With r2SCAN, we obtain for Y2PdGa2 (#12) an ε2^inter(3 eV) of 8.2 and an ε2^inter(5 eV) of 8.6.
With r2SCAN, we obtain for Y3PtAl3Si2 (#189) an ε2^inter(0.5 eV) of 28, an ε2^inter(0.75 eV) of 11, an ε2^inter(1 eV) of 11, an ε2^inter(1.25 eV) of 20, an ε2^inter(1.5 eV) of 19 and an ε2^inter(2 eV) of 20.